formula & system & method & remark & result \\
\hline
a free-standing (111) film of 5 cation layers cut from polar orthorhombic (Pca21) HfO2 & polar axis c, at +1.5% biaxial strain, with 1 × (OH⁻ added on the positive face and H⁺ added on the negative face) per 46 Å² cell & one-shot HSE06 on r²SCAN+rVV10 orbitals and geometries & not checked against measurements; sensitive to the arrangement of H; the k-mesh can miss a band edge & ionization energy (IE) of the surface toward which the polarization points 7.54 eV; E_vac − E_VBM at the negative polar surface 6.92 eV; EA (positive polar face) 1.80 eV; electron affinity χ of the negatively poled surface 1.18 eV; calculated E_gap (counting any surface states) 5.7 eV \\
gas-phase reaction HfCl4 + HOSiH2OSiH2OH → Hf(OSiH2OSiH2OH)Cl3 + HCl & second reactant: a molecular model of a pair of neighbouring silanols; surface modeled: silica & transition-state theory with Eckart tunneling on ωB97M-V//ωB97X-D3(BJ) & not checked against measurements; a proton relay through the neighboring OH wasn't searched, and can be far lower; another of the model's groups binds in the highest saddle, which may lie too low; overstated, as the saddle lies below the reactants & log10(k∞/cm³ molecule⁻¹ s⁻¹) at 100 °C -9.6; log10(k∞/cm³ molecule⁻¹ s⁻¹) at 200 °C -9.8; log10(k∞/cm³ molecule⁻¹ s⁻¹) at 300 °C -10.5; log10(k∞/cm³ molecule⁻¹ s⁻¹) at 400 °C -11.2 \\